Calculated properties

Al$_{2}$LaO$_{6}$Y (#121)
functional: DFT (PBE)
theoretical VBM–CBM gap: 3.71 eV

Au$_{2}$Cl$_{3}$ (#167)
functional: PBE+D3(BJ)
theoretical VBM–CBM gap: 0.00 eV

AgFLuN (#160)
functional: HSE06@PBE
theoretical VBM–CBM gap: 1.72 eV

Bi$_{2}$InSbTe$_{6}$, two-dimensional structure
functional: HSE06@PBE
theoretical VBM–CBM gap: 0.94 eV

Ag$_{2}$PbS$_{4}$Zn (#121), +2.4% (100) biaxial strain
functional: DFT (PBEsol)
theoretical VBM–CBM gap: 0.00 eV

Li$_{3}$P (#191)
functional: HSE06@PBE
theoretical VBM–CBM gap: 1.57 eV

GePtS$_{2}$Se$_{2}$ (#156), +3% (0001) biaxial strain
functional: r2SCAN+rVV10
theoretical VBM–CBM gap: 0.00 eV

NaBaNbBiO6 (F-43m), at 8 GPa
functional: rSCAN
theoretical VBM–CBM gap: 0.00 eV